Computed values

Crystal & Symmetry & Case & Theory & Result \\
\hline
TiMoN$_2$ & No. 194 & - & time-dependent r²SCAN & energy loss at the strongest EEL peak by time-dependent density functional theory 27.2 eV \\
chalcopyrite-type BeSiP$_2$ & - & - & r²SCAN & ρ$_{calc}$ 2.46 g/cc; energy relative to competing phases -153 meV/atom; cohesive energy per atom 4.27 eV atom⁻¹ \\
h-indium manganite & No. 185 & - & r²SCAN+U, quasi-harmonic to first order & α$_V$/3 (300 K, r2SCAN+U) 7.5 10⁻⁶/K; average linear CTE (300–1000 K, r2SCAN+U) 9.0 10⁻⁶/K; thermodynamic Grüneisen parameter at 300 K from r2SCAN with a Hubbard U correction 1.45; r2SCAN+U thermal pressure coefficient at 300 K 4.02 MPa/K \\
Ba2IrAu & P-3m1 & - & G₀W₀@r²SCAN & G0W0 quasiparticle lifetime of electrons 2 eV above the Fermi level 4.5 fs; electron λ$_{inel}$ (2 eV, G₀W₀) 1.4 nm; electron λ$_{inel}$ (5 eV, G₀W₀) 0.7 nm; τ$_h$ at 2 eV (G₀W₀) 4.3 fs; hole λ$_{inel}$ (2 eV, G₀W₀) 0.7 nm \\
CaPb$_3$Te$_4$ & No. 166 & temperature: 600, bands: hse06, carriers: holes, doping: 19 & r²SCAN's bands fitted to HSE06's (with spin-orbit coupling) & E$_{CBM}$ − E$_{VBM}$ of the bands used (HSE06+SOC) 0.51 eV \\
NbMo$_3$ & No. 71 & - & G₀W₀@r²SCAN & G0W0 quasiparticle lifetime of electrons 2 eV above the Fermi level 17.0 fs; electron λ$_{inel}$ (2 eV, G₀W₀) 8.0 nm; electron λ$_{inel}$ (5 eV, G₀W₀) 1.3 nm; τ$_h$ at 2 eV (G₀W₀) 9.3 fs; hole λ$_{inel}$ (2 eV, G₀W₀) 4.1 nm \\
In$_2$SnTe & No. 122 & - & HSE06 with spin-orbit coupling & SOC-included electronic gap at the HSE06 level 0.33 eV; signed inversion gap at the HSE06 level (positive if normal, negative if inverted) 0.34 eV \\
Al2Te2O5(TeO3)2 & P1 & - & HSE06 & ΔE$_f$ -1.57 eV atom⁻¹ \\
Ti$_2$ZnN MAX phase & - & - & r²SCAN, from the Fermi surface & average plasma frequency ω$_p$ 3.62 eV \\
Ba$_3$Pt$_2$ & No. 148 & - & r²SCAN & incompressibility 33 GPa \\
GaGeBr & No. 63 & - & r²SCAN & magnetic moment per atom 0.00 μB per atom \\
Nb$_3$SiC & No. 63 & - & PBEsol & ρ(300 K) for 8 nm × 8 nm wire 29.4 μΩ·cm \\
CaCu5-type lanthanum pentanickel & - & - & r²SCAN, from the optical spectrum & plasma frequency ω$_p$ of the free electrons 3.97 eV \\
Zr5SiSb3 & P63/mcm & - & r²SCAN & magnetic moment per atom 0.00 μB per atom \\
MgBeSi$_2$P$_4$ & No. 82 & - & Boltzmann equation in r²SCAN+rVV10 & Wigner coherence term as a fraction of the total lattice thermal conductivity at 300 K (r2SCAN, Boltzmann transport) 0.24 %; ratio of κ$_L$ in the most conductive direction to that in the least conductive at 300 K (Boltzmann transport, r²SCAN) 1.01; smallest principal value of the lattice thermal conductivity tensor at 300 K from the Boltzmann transport equation with r²SCAN 36.31 W m⁻¹ K⁻¹; average frequency-normalised phonon linewidth at 300 K (Boltzmann transport, r2SCAN) 0.41 %; average lattice thermal conductivity at 300 K from the Boltzmann transport equation with r2SCAN 36.47 W m⁻¹ K⁻¹ \\
BaCaMgAs$_2$ & No. 36 & - & r²SCAN+rVV10 & incompressibility 45 GPa \\